Gd2CoIr5Pt4 in Immm / DFT-HSE06 (remark: doubtful: the cell isn't fully relaxed) / heat of formation: -0.56 eV per atom
V4SiC2S in P-6m2, No. 187, lattice fixed to that of Ti4SiC2S / PBEsol+DMFT / largest local d moment surviving at long times in the paramagnet: 0.263 μ_B / largest instantaneous d-electron local moment: 1.835 μ_B / m*/m_band: 1.279
Si6CGe5 in C2 / DFT-r2SCAN / atomic volume: 19.0 Å3/atom
Ag5Cu in Pmmm, No. 47 / DFT-r2SCAN / atomic volume: 16.4 Å3/atom
ZrRhAg2 in I4/mmm, No. 139 / DFT (LDA) / atomic volume: 16.1 Å3/atom
Ca2PtGaO6 in R-3, No. 148, under 16 GPa / DFT-r2SCAN / density of electronic states g(E) within roughly 0.2 eV on either side of the Fermi level: 0.486 states/eV per atom
ZrTaW2Ge2 in P4mm, No. 99 / DFT-PBEsol (remark: doubtful: the cell is unstable against strain in DFT) / elastic modulus C11: 205.7 GPa / elastic modulus C12: 277.5 GPa / elastic modulus C13: 129.8 GPa / elastic modulus C33: 376.5 GPa / elastic modulus C44: 73.71 GPa
stannite Cu2HgSiTe4 in I-42m / DFT-r2SCAN / lowest zone-center optical phonon frequency (negative if imaginary): 36.21 1/cm
Ti3HfAl2C2 in P3m1, No. 156 / PET-OMat-S (machine-learned potential) / shear modulus (VRH average): 102.4 GPa / Young's modulus E in the Hill approximation: 244.7 GPa / elastic modulus C11: 276.2 GPa / elastic modulus C12: 66.67 GPa / elastic modulus C13: 59.25 GPa / elastic modulus C33: 277.3 GPa
Ca2MgSi3 in R-3m, No. 166 / vdW-DF3-opt1 / atomic volume: 19.6 Å3/atom
ordered PtSi0.75Ge0.25 in Pm, No. 6, -3% [001] uniaxial strain / DFT-r2SCAN / density of electronic states g(E) within roughly 0.2 eV on either side of the Fermi level: 0.223 states/eV per atom / energy relative to the unstrained structure: 8.531 meV/atom / applied uniaxial stress (σ > 0 for tension): -5.816 GPa
Mg2CuAlSe4 in I-42m / DFT-PBEsol / effective mass of electrons: 0.15 m_0
RhAlCl6 in C2, No. 5 / DFT (LDA) / lowest zone-center optical phonon frequency (negative if imaginary): 120.5 1/cm
MgCdZn2S4 in I-42m, No. 121 / DD-PBE0 / calculated energy band gap: 3.52 eV
Sn2PbGeSe8 in P2/m, No. 10 / MS0 / density of electronic states g(E) within roughly 0.4 eV on either side of the Fermi level: 0.489 states/eV per atom
Cu2GaAlS3Se in P1, No. 1 / PET-MAD-S 1.6 (machine-learned potential) (remark: without LO-TO splitting) / top zone-centre optical mode: 416 1/cm
Sc3Ir2Zn in P4/mmm, No. 123 / DFT-HSE06 / atomic volume: 17.2 Å3/atom
AgScGeS4 in I-4, No. 82 / DFT-HSE06 / atomic volume: 25.6 Å3/atom
TlSiS3 in P-31m / r2SCAN+D3(BJ) / atomic volume: 22.7 Å3/atom
TiZrS3Se in Cm, No. 8, lattice fixed to that of HfZrS3Se / r2SCAN+D3(BJ) (remark: without LO-TO splitting) / top zone-centre optical mode: 323 1/cm
PtPdAgAl in P4mm, No. 99 / DFT-HSE06 / density of electronic states g(E) within roughly 0.2 eV on either side of the Fermi level: 0.212 states/eV per atom / mean Fermi velocity ⟨v_F⟩: 11.89 10⁵ m/s
Ru2Co2Ni in P2/m, No. 10, (001) plane strained biaxially by -1% / PBEsol+SOC / density of electronic states g(E) within roughly 0.2 eV on either side of the Fermi level: 1.312 states/eV per atom / highest spin magnetic moment among all atomic sites: 1.728 μ_B / maximum on-site orbital magnetic moment (absolute value): 0.082 μ_B
LiRhF6 in R-3, No. 148 / r2SCAN+D3(BJ)-ATM / magnetization M: 0.25 μB per atom
Rb2BaThS4 in P2/m / DFT-PBEsol / incompressibility: 36 GPa
TiMo2TaSi4 in Pmm2, No. 25, +3% [010] uniaxial strain / DFT-r2SCAN / length of lattice vector a: 3.072 Å / unit cell dimension b: 8.204 Å / lattice parameter c: 4.750 Å / theoretical density: 7.394 g/cm3 / mean NN distance: 2.619 Å / d_min(Si–first shell): 2.584 Å
Sn3SeTe2 in P3m1, No. 156 / DFT-r2SCAN (remark: without LO-TO splitting) / top zone-centre optical mode: 147 1/cm
MgTiAg4 in Cmmm, No. 65 / DFT-HSE06 / calculated energy band gap: 0.00 eV
AuGaSiSe4 in I-4, No. 82 / TASK / calculated minimum vertical band gap: 2.174 eV
OsO4 (osmium tetroxide) in I-42m, No. 121, under 6 GPa / HSE06+D3 / length of lattice vector a: 4.137 Å / theoretical density: 6.383 g/cm3 [experiment: OsO4 (monoclinic, C2/c) at ambient pressure: density 4.91 g/cm³]
HfNb5Pd2 in Immm / DFT-PBEsol (remark: doubtful: the cell and its end members may not have kept one structure) / formation energy referenced to the Cmmm phases of Nb3Pd and Hf3Pd: 78.77 meV/atom
YCuZn in Cmcm / HISS / density of electronic states g(E) within roughly 0.2 eV on either side of the Fermi level: 0.432 states/eV per atom
SrGeV2O8 in P-3 / CAM-B3LYP+SOC / calculated minimum vertical band gap: 8.089 eV